First-principles data

| compound | symmetry | method | result | lab value |
|---|---|---|---|---|
| orthorhombic Co5Ni3B7 | No. 44 | DFT-r2SCAN | ρ_calc 7.54 g/cm3; decomposition energy ΔEd (compound minus competing phases) 47 meV/atom; atomization energy per atom 5.63 eV/atom; density of states at the Fermi energy 0.27 per eV per atom | - |
| Cs2Tl2Bi | Cmce | DFT-PBE | ρ_calc 5.46 g/cm3; decomposition energy ΔEd (compound minus competing phases) -23 meV/atom; atomization energy per atom 1.87 eV/atom | - |
| KNaCdTe2 | I-4m2 | DFT-r2SCAN | ρ_calc 4.20 g/cm3; decomposition energy ΔEd (compound minus competing phases) 36 meV/atom; atomization energy per atom 2.46 eV/atom | - |
| alpha-ThSi2-type strontium disilicide | - | DFT-PBE | ρ_calc 3.47 g/cm3; decomposition energy ΔEd (compound minus competing phases) -29 meV/atom; atomization energy per atom 3.94 eV/atom; density of states at the Fermi energy 0.314 per eV per atom | density 3.51 g/cm³ (α-ThSi2 type, high-pressure high-temperature synthesised form, X-ray diffraction) |
| Th7B2C3 | Pm | DFT-PBE | ρ_calc 10.73 g/cm3; decomposition energy ΔEd (compound minus competing phases) 8 meV/atom; atomization energy per atom 6.95 eV/atom; density of states at the Fermi energy 0.87 per eV per atom | - |
| cubic MnFeN2 | No. 216 | DFT-r2SCAN | ρ_calc 5.34 g/cm3; decomposition energy ΔEd (compound minus competing phases) 72 meV/atom; atomization energy per atom 4.66 eV/atom; density of states at the Fermi energy 0.35 per eV per atom | - |
| orthorhombic Rb2Ni3Se4 | No. 70 | DFT-r2SCAN | ρ_calc 4.90 g/cm3; decomposition energy ΔEd (compound minus competing phases) -53 meV/atom; atomization energy per atom 3.60 eV/atom | - |
| BaGeOS2 | P212121 | DFT-PBE | ρ_calc 3.63 g/cm3; decomposition energy ΔEd (compound minus competing phases) -14 meV/atom; atomization energy per atom 4.52 eV/atom | density 3.925 g/cm³ (orthorhombic, calculated from X-ray cell) |